Calculated properties

- Y2InP in R-3m, (11-20) surface plane, 5.8 Å film: PBEsol density of states within about 0.2 eV of the Fermi level 0.912 states/eV per atom
- Hf2CoSn in P21/m, (0 1 0) surface plane, 5.4 Å film: HSEsol+SOC density of states within about 0.2 eV of the Fermi level 0.446 states/eV per atom